Simulation summary

[r2SCAN with semicore states] a-InGaZnO4 (low density, 4.75 g/cc), O atom (bonded to 2 In and 1 Ga at 1.82 to 2.31 Å), defect-free, quenched sample 1 (remark: such values missed their lab check; a learned potential made the glass): quadrupole coupling C_Q of ¹⁷O = 4.75 MHz